DFT results

formula, space group, case, theory, result
Fe3Al2Ge, P63/mmc, "Cu substituting for Fe, 1 in 18", PBEsol, N(E) within ~0.4 eV of E_F 0.592 states/eV per atom; spin polarisation of the electronic states near the Fermi level -40.14 %; cell spin magnetic moment 23.74 Bohr magnetons; maximum spin magnetic moment on a single atom 1.605 Bohr magnetons
AgBrCl, P21/m, -, rVV10, N(E) within ~0.2 eV of E_F 0.711 states/eV per atom; Voigt–Reuss–Hill shear modulus 7.99 GPa; isotropic Young's modulus in the Voigt–Reuss–Hill (VRH) scheme 21.65 GPa; Hill-averaged Poisson ratio 0.355
RhSc4Mg3, "P4/mmm, tetragonal", "(110) slab, 11.5 Å thick", PBEsol, N(E) within ~0.2 eV of E_F 1.069 states/eV per atom; maximum spin magnetic moment on a single atom 0.067 Bohr magnetons
MoSi2-type Au2Al, I4/mmm, "Pb substituting for Al, 1 in 9", PBEsol, N(E) within ~0.4 eV of E_F 0.281 states/eV per atom
Zn3Hg2Ca2S7, "Cm, monoclinic", -, PBEsol, ΔH_f -0.9 eV/atom
Ir8Nb, "I4/mmm, tetragonal", -, PBEsol, elastic stiffness constant C33 583.3 GPa; elastic stiffness constant C44 266.6 GPa; Hill-averaged Poisson ratio 0.245; longitudinal wave velocity of the polycrystalline aggregate 5.611 km s⁻¹; transverse acoustic velocity v_T in polycrystalline form 3.259 km s⁻¹; θ_D from elastic constants 443.1 K
Ni9Sc2Ba, "R-3m, rhombohedral", -, PBEsol, lattice parameter a 4.900 Å; unit-cell edge length c 23.55 Å
InAgSe2, "R-3m, rhombohedral", "thallium dopant on an indium site, on 1 of 7 sublattice sites", PBEsol, theoretical energy gap between occupied and unoccupied states 0.000 eV